Computed values

a-InGaZnO4 (low density, 5.53 g/cc), H atom (neighbours Ga at 1.68 Å (which has 3 O), In at 1.92 Å (4 O); nearest O at 2.67 and 2.71 Å) at an O vacancy with one H 3.2 Å away (charge 0; as H on metal; the missing O was bonded to 3 In and 1 Ga; the metals nearest to the vacant site are In at 1.9 Å, Zn at 2.1 Å, In at 2.3 Å, Ga at 3.0 Å and Ga at 3.5 Å)
functional: HSE06 on r²SCAN geometries
remark: a learned potential made the glass; this form is never the stable one in HSE06
net s spin on the atom (in its PAW sphere): 0.002 electrons